First-principles data

When SnCdS2 (#166) (in the SnHgS2 lattice) is calculated with DFT (PBEsol), the density of states within about 0.2 eV of the Fermi level is 0.199 states/eV per atom and the mean Fermi velocity is 5.335 10⁵ m/s.